Computed values

Crystal, Space group, System, Functional, Result
U2Ni2Sn, "P4/mbm, #127", "(100) slab, 10.0 Å thick layer", PET-OMat-S (machine-learned potential), surface energy 1.52 J/m²
Mg2CdZnTe4, R3m, "(11-20) surface, 11.2 Å film", mBEEF, ionization potential 5.91 eV